Simulation summary

an O vacancy with added 2 H near the interface of SiO2 on Si(001) (model 2), 1.4 Å into the amorphous SiO2 from interface 1
functional: HSE06
remark: one site in one model; one charge is only metastable; the passivant doesn't stay bonded at the defect; this method missed its lab check
transition level above valence band of Si (+2/0): -1.30 eV
transition level above valence band of Si (+1/0): -3.22 eV